crystal  symmetry  case  method  remark  result
orthorhombic Ti2BrI5  Amm2  -  HISS  -  maximum local spin moment 0.947 μB
UNCl  P4/nmm  (100) surface, 15.3 Å film  GGA-PBEsol  -  maximum local spin moment 1.593 μB
monoclinic LiCrBr4  P2/m  -  PBEsol+SOC  -  maximum local spin moment 2.933 μB; maximum on-site orbital magnetic moment (absolute value) 0.030 μB
tetragonal CrPO5  P4/n  2D sheet, 1 layer  PBEsol+U+SOC  -  maximum local spin moment 1.173 μB; maximum on-site orbital magnetic moment (absolute value) 0.027 μB
tetragonal BaLaNiRuO6  I-4  -  HSE  -  maximum local spin moment 1.846 μB
ilmenite-type NiTiO3  -  Pd_Ni center, 1 in 8  M08-HX  not the ground state  maximum local spin moment 1.781 μB
orthorhombic CoTeO3(001) surface  Pnma  5.3 Å film  HSE  not the ground state  maximum local spin moment 2.627 μB
trigonal BaMnP2Se8(10-10) surface  P-3  5.3 Å film  EV93  -  maximum local spin moment 3.741 μB
monoclinic H4MnO2Cl2  C2/m  -  DFT-LDA  not the ground state  maximum local spin moment 4.788 μB
tetragonal MnRh2S4  I4_1/amd  -  GGA-PBEsol  -  maximum local spin moment 3.576 μB
tetragonal Cu2MnSiS4(100) surface  I-42m  10.6 Å film  r²SCAN  -  maximum local spin moment 4.246 μB
Cu2Co2Cl6IBr  P1  -  HSE12  -  maximum local spin moment 2.636 μB
BaMnP2S8  P-3  (10-10) surface, 10.0 Å film  HSEsol  -  maximum local spin moment 3.762 μB
trigonal Eu2O2S(10-11) surface  P-3m1  8.9 Å film  HSE  -  maximum local spin moment 6.003 μB
monoclinic MgCu2P2O8  C2  -  GGA-PBEsol  -  maximum local spin moment 0.647 μB
K2PuCl6  C2/m  (001) surface, 12.0 Å film  HSE  -  maximum local spin moment 3.951 μB
rhombohedral CaBi2ZrO6  R3  Zr_Bi^× center (site 2 of 2), 30-atom cell  B1WC  doubtful: differences from other cells or methods may come from unequal k-meshes, smearings or other settings  maximum local spin moment 0.393 μB
rhombohedral Y15RuO24  R-3  -  r2SCAN-L  -  maximum local spin moment 0.827 μB
rhombohedral SnGe14Si  R3m  v_Ge^× center (site 9 of 14), 48-atom cell  rev-vdW-DF2  -  maximum local spin moment 0.000 μB
trigonal Ba3MnGe2O8  P-3m1  -  DFT-LDA  -  maximum local spin moment 4.293 μB
hexagonal TiNb3S6  P6_322  -  r²SCAN  -  maximum local spin moment 0.846 μB
tetragonal MnZn3Te4  P-42m  -  mBEEF  -  maximum local spin moment 4.344 μB
orthorhombic Gd3AlO6  Cmc2_1  -  r²SCAN  -  maximum local spin moment 6.751 μB
rhombohedral FeCuO3  R-3  -  HSE  not the ground state  maximum local spin moment 1.353 μB